Crystal & Space group & Theory & Remark & Result \\
\hline
orthorhombic Zr2V2CuAg3Ga8 & Fmm2, no. 42 & HSE & - & spin polarisation in the vicinity of the Fermi level -5.00 %; largest atomic spin magnetic moment 2.446 μ_B \\
tetragonal Zr2N2O & I4/mmm, no. 139 & GGA-PBEsol & doubtful: it relaxed to a cell whose proportions differ from the given one's by over 8% & average volume per atom 17.5 Å3/atom \\